Computed values

We ran one-shot HSE06 on r2SCAN+rVV10 orbitals and geometries on a freestanding ZrO2 membrane with (111) faces and 6 cation layers, derived from the polar oIII polymorph (Pca2_1) (polar axis c, with 1 × (OH⁻ added on the positive face and H⁺ added on the negative face), doped with 2 N for O and 1 O vacancy per 46 Å² cell, dopants in the outermost cation layer at the polarization's positive face) (remark: the same calculation in r2SCAN+rVV10 missed its lab check; includes a lasting rearrangement of the host; the doped film is only metastable with the dopants in the middle) and found that its segregation energy from the film's middle (negative if favorable) is -0.963 eV per N.